When substitutional Pb on the Si site (next to 4 Hf and 4 Si) in C49 HfSi2 (12.5% Pb substitution) is calculated with TM (remark: doubtful: the k-mesh, or the interpolation on it, may be too coarse), the density of states within about 0.4 eV of the Fermi level is 0.300 states/eV per atom.
We ran r2SCAN+D3(BJ)-ATM on the (11-20) surface of NaLiCuF6 [P312] (5.0 Å film) and found that its ionization potential is 8.89 eV.
We ran HSE06 on a neutral Au antisite on the Sn site in Pt6AuSn [#123] (32-atom cell, chemical potentials of the pure elements) (remark: doubtful: it includes the strain energy of another functional's geometry) and found that its defect formation energy is 2.10 eV.
When MgTiNi2Bi2 [#122] is calculated with PET-OMat-S (machine-learned potential), the shear modulus (Hill average) is 46.89 GPa, the Young's modulus (Hill average) is 119.2 GPa, the elastic constant C11 is 152.0 GPa, the elastic constant C12 is 54.97 GPa, the elastic constant C13 is 53.55 GPa and the elastic constant C33 is 151.2 GPa.
When Ag substituting for Au (site 2 of 2) in Au3Cu [Pmmn] (1 in 24) is calculated with HSE06, the density of states within about 0.4 eV of the Fermi level is 0.238 states/eV per atom.
When Zr5GaSn2 [#140] is calculated with SevenNet-l3i5 (machine-learned potential), the elastic constant C44 is 25.72 GPa, the Poisson's ratio (Hill average) is 0.347, the longitudinal speed of sound in a polycrystal is 4.488 km/s, the transverse speed of sound in a polycrystal is 2.171 km/s and the elastic Debye temperature is 260.1 K.
When a neutral Te antisite on the Pd site (next to 2 Sb and 4 Te) in Pd2SbTe3 [#147] (36-atom supercell) is calculated with MS-B86bl, the density of states within about 0.4 eV of the Fermi level is 0.482 states/eV per atom.
When I substituting for Se in a sheet of SbSeCl (1 in 10) is calculated with r2SCAN (remark: doubtful), the work function is 4.65 eV.
We ran r2SCAN on a neutral Pd antisite on the Zn site in TiPdZnAl [#216] (32-atom supercell) and found that its mean outward shift of the defect site's first shell of neighbours is -0.011 Å and its largest shift of a host atom is 0.040 Å.
When a neutral N vacancy (next to 1 B) in Ga2BN3 [Imm2] (30-atom cell) is calculated with PBEsol (remark: doubtful: two programs disagree under PBEsol), the net spin moment of the cell is 0.999 μB.
When the (100) GdOCl surface [#129] (7.8 Å thick film) is calculated with HSE03, the electron affinity is 1.38 eV.
When a neutral missing Sc atom (12-fold site) in Sc3AgIn2 [#123] (24-atom supercell) is calculated with r2SCAN-L, the density of states within about 0.4 eV of the Fermi level is 0.852 states/eV per atom.
We ran PBEsol on the (11-20) surface of SrNiCuSi [R3m] (6.1 Å film) and found that its density of states within about 0.2 eV of the Fermi level is 0.766 states/eV per atom.
When a sheet of YHSe2 [#11] (2-layer slab) is calculated with HSE06+D3, the computed band gap is 2.65 eV.
We ran HISS on CoNiCu2 [P-6m2] (remark: doubtful: the cells may be in different spin or electronic states, so their differences needn't come from the stated change) and found that its net moment is 0.59 μB per atom.
When substitutional Ta on the W site (site 1 of 2) in Mn3WO6 [#148] (1/4 substitution) is calculated with HSE06 (remark: not the ground state), the computed widest gap near the Fermi level is 2.130 eV, the computed gap between filled and empty levels is 0.000 eV, the net spin moment of the cell is 59 μB and the largest spin moment on one atom is 4.522 μB.
When CaMgSb [#139] is calculated with PBEsol, the volume is 26.0 Å³ per atom.
We ran HSE06 on Ge8S3Se4Te [#8] and found that its computed widest gap near the Fermi level is 0.395 eV and its computed gap between filled and empty levels is 0.395 eV.
We ran HSE06 on substitutional In on the Mg site (site 2 of 2) in ordered Mg0.75Zn0.25O [#15] (1/12 substitution) (remark: doubtful: it includes the strain energy of another functional's geometry) and found that its substitution energy is 5.76 eV.
When a neutral missing Ga atom in Sc3Rh2PdGa3 [#157] (27-atom cell, chemical potentials of the pure elements) is calculated with rev-vdW-DF2 (remark: doubtful: it includes the strain energy of another functional's geometry), the defect formation energy is 1.98 eV.
When substitutional In on the Ge site (site 2 of 2) in ordered Sn0.25Ge0.75O2 [#5] (1/6 substitution) is calculated with r2SCAN0 (remark: doubtful: the run may have ended in a false, metastable or unconverged electronic or spin state), the computed widest gap near the Fermi level is 3.842 eV, the computed gap between filled and empty levels is 0.000 eV and the largest spin moment on one atom is 0.365 μB.
We ran r2SCAN on a neutral missing O atom in CoCNO2H5Cl2 [#15] (48-atom supercell) and found that its net spin moment of the cell is 10 μB and its largest spin moment on one atom is 2.606 μB.
When substitutional Pb on the Bi site in Sc5SnBi4 [#87] (1/12 substitution) is calculated with HISS, the density of states within about 0.4 eV of the Fermi level is 0.263 states/eV per atom.
When Bi substituting for Sn (site 2 of 4) in Sn2S3Te [Pm] (1 in 8) is calculated with r2SCAN+rVV10, the density of states within about 0.4 eV of the Fermi level is 0.194 states/eV per atom.
When substitutional Zn on the Au site (14-fold site) in Ca3ScAu4 [#123] (1/16 substitution) is calculated with r2SCAN, the mean distance from the doped site to its 14 nearest neighbours is 3.318 Å and the change in volume per atom is 0.126 %.
When the (111) Cs2ThI6 surface [#225] (13.7 Å thick film) is calculated with PBEsol, the ionization potential is 5.86 eV.
We ran optPBE-vdW on Sc4ZrTaCo6 [#139] and found that its computed band gap is 0.00 eV.
When Y2Pd5Ge2 [#123] is calculated with LDA, the volume is 16.8 Å³ per atom.
When Cd6SSe4Te [C2] is calculated with r2SCAN, the mean electron mass is 0.10 electron masses.
We ran HSE06 on the (010) BaZn2Al5 surface [#71] (11.0 Å thick film) (remark: doubtful) and found that its density of states within about 0.2 eV of the Fermi level is 0.306 states/eV per atom.
We ran r2SCAN+D3(BJ) on a neutral Ba interstitial in BaIrAlO6 [#149] (54-atom supercell) and found that its net spin moment of the cell is 13.91 μB and its largest spin moment on one atom is 0.996 μB.
We ran PBEsol on substitutional Fe on the vanadium site in spinel Mg2VO4 (1/4 substitution) and found that its lattice constant a is 8.338 Å, its mean distance from the doped site to its 4 nearest neighbours is 1.895 Å and its change in volume per atom is 0.366 %.